DFT results

1. monoclinic HfMo<sub>2</sub>O<sub>8</sub> (space group C2/c): r2SCAN shifted to the HSE06 gap refractive index at 589 nm (at 19° from c) 2.14, refractive index at 589 nm (along b) 2.27, refractive index at 589 nm (at 14° from a) 2.31
2. ZnNiCrO4 (space group Imma): r2SCAN+U site moments (Ni) 1.44 μB, site moments (Cr) 2.18 μB
3. triclinic MnHBr<sub>4</sub> (space group P-1): HSE06 sizes of the largest moments within atomic spheres (Mn) 3.92 μB
4. tetragonal AuAlAt<sub>4</sub> (space group I-4): r2SCAN+rVV10 nearest neighbours (Al–At) 2.66 Å, nearest neighbours (Au–At) 2.87 Å
5. trigonal NiPd<sub>7</sub>Pt<sub>4</sub> (space group P-3m1): r²SCAN states at the Fermi level 1.34 per eV per atom
6. monoclinic Hg<sub>3</sub>SnSe<sub>2</sub>F<sub>6</sub> (space group C2/m): r²SCAN volume 19.1 Å³ per atom
7. Na2OsBr6 (space group P21/c), 189Os Mössbauer spectrum: r2SCAN+rVV10 isomer shift against a source of ¹⁸⁹Ir (Os) 1.06 mm/s
8. orthorhombic ordered Ba<sub>0.5</sub>Ca<sub>0.5</sub>Sn (space group Cmcm): r²SCAN electrons per atom (filled shells, Ba 5p) 6.0, band centre from the Fermi level (filled shells, Ba 5p) -14.01 eV, electrons per atom (filled shells, Sn 5s) 1.6, band centre from the Fermi level (filled shells, Sn 5s) -7.17 eV, electrons per atom (filled shells, Sn 5p) 3.6, band centre from the Fermi level (filled shells, Sn 5p) -1.91 eV
9. Sr2Mg3Zn (space group R-3m): r²SCAN absorption of a small sphere in water (400 to 700 nm) 37 μm²/μm³, absorption of a small sphere in water (700 to 1350 nm) 3.4 μm²/μm³
10. orthorhombic Sc<sub>3</sub>ZnO (space group Cmcm): r²SCAN electrons per atom (filled shells, Sc 3d) 1.9, band centre from the Fermi level (filled shells, Sc 3d) -1.60 eV, electrons per atom (filled shells, Zn 3d) 9.9, band centre from the Fermi level (filled shells, Zn 3d) -7.17 eV, electrons per atom (filled shells, O 2p) 5.0, band centre from the Fermi level (filled shells, O 2p) -6.37 eV
11. tetragonal Pd<sub>5</sub>BiSe (space group P4/mmm): r²SCAN reflectance (450 nm) 54 %, reflectance (550 nm) 57 %, reflectance (633 nm) 57 %, reflectance (650 nm) 58 %
12. cubic La<sub>4</sub>Pd<sub>12</sub>Al (space group Im-3m): r²SCAN electrons per atom (filled shells, Al 3p) 2.1, band centre from the Fermi level (filled shells, Al 3p) -3.19 eV